Compound	Case	Method	Remark	Ga 2p3/2 core-level shift with respect to the substrate line [eV]	Initial-state contribution to the substrate-referenced gallium 2p3/2 binding-energy shift [eV]	Final-state contribution to the Ga 2p3/2 core-level shift relative to the substrate peak [eV]
bare (010) face of beta-Ga$_2$O$_3$	surface Ga atom (bonded to 5 O; 1.6 Å below the adsorbate-free surface's top heavy atom) beside reacted SiH(NMe2)3 (split into C4H12N2Si (on Ga and O), H (on Ga) and C2H6N (on Ga)), coverage 0.73 per nm²	r2SCAN ΔSCF on r2SCAN+rVV10 geometries	its lab check passed, but had no case like this; the surface is metastable, as it has a lower form; other products may be lower	-0.02	0.03	-0.05